DFT results

Calculations on a free-standing (001) film of 6 cation layers cut from monoclinic (P21/c) HfO2 (with 1 H2O taken up on each face per 26 Å² cell) with r2SCAN+rVV10 (remark: not checked against measurements) yield an avg. bond length of surface O (CN = 2) of 1.99 Å, an average Bader charge of surface O_2c of -1.25 e, an avg. bond length of surface O (CN = 3) of 2.11 Å, an average Bader charge of surface O_3c of -1.32 e, a mean bond distance from surface OH to its 2 neighbouring cations of 2.16 Å and a mean net Bader charge of OH bridging 2 cations at the surface of -0.68 e. Calculations on an unsupported 8-cation-layer Hf₀.₅Zr₀.₅O₂ (1̄01) slab cleaved from the monoclinic P21/c phase (alternately stacked hafnium and zirconium planes, uncoated) with r2SCAN+rVV10 (remark: not checked against measurements) yield an avg. bond length of surface O (CN = 2) of 2.00 Å, an average Bader charge of surface O_2c of -1.29 e, an avg. bond length of surface O (CN = 3) of 2.10 Å and an average Bader charge of surface O_3c of -1.30 e. With r2SCAN+rVV10, we obtain for a free-standing (100) slab of polar orthorhombic (Pca21) ZrO₂ with 6 cation layers (polar axis along c, each face with 1 extra O in peroxide form per 26 Å² surface cell) (remark: not checked against measurements; it may have no barrier to the lower form; only metastable) an avg. bond length of surface O (CN = 2) of 2.01 Å, an average Bader charge of surface O_2c of -1.24 e, an avg. bond length of surface O (CN = 3) of 2.12 Å, an average Bader charge of surface O_3c of -1.31 e, an avg. bond length of surface O (CN = 4) of 2.24 Å and an average Bader charge of surface O_4c of -1.34 e.